Calculated properties

Q: What does r²SCAN give for CrPb2O5 [C2/m] (-0.8% uniaxial strain along [100])?
A: The maximum distance from Cr to its first-shell neighbors is 1.653 Å and the avg. transverse strain εT is 0.257 %.